Computed values

Within HSE12, Pd2Si [P31m] is found to have a D(E) averaged from about 0.4 eV below to about 0.4 eV above E$_F$ of 0.162 states/eV per atom.
Within r2SCAN+SOC, La$_8$As$_4$PSe$_3$ [R$\bar{3}$m] is found to have a D(E) averaged from about 0.4 eV below to about 0.4 eV above E$_F$ of 0.338 states/eV per atom.
Within HSE06, the (100) surface of YInO$_3$ (yttrium indate) [Pnma] (5.8 Å thick layer) is found to have an E$_{vac}$ − E$_{VBM}$ of 6.57 eV.
Within PBEsol+D3, a 2D slab of LaH$_2$Cl [R$\bar{3}$m] (number of layers: 2) is found to have an E$_{vac}$ − E$_{VBM}$ of 5.88 eV.
Within r2SCAN+rVV10, ScAlGe(010) [Cmcm] (19.6 Å thick layer) is found to have a vacuum work function of 2.98 eV.
Within PBEsol, CaB2SiO6 [R-3] is found to have a computed largest eigenvalue gap in the neighborhood of the Fermi level of 5.824 eV and a computed energy gap between occupied and unoccupied states of 5.824 eV.
Within HSE06, YScInAl [F$\bar{4}$3m] (remark: doubtful: it includes the strain energy of another functional's geometry) is found to have a ΔH$_f$ of -0.48 eV atom⁻¹.
Within r2SCAN+rVV10, La$_2$Fe$_2$CoPtB$_4$ [C222] is found to have a ΔH$_f$ of -0.40 eV atom⁻¹.